HSEsol gives K3SeO4F (P-43m, #215) an effective mass of electrons of 0.56 m_e.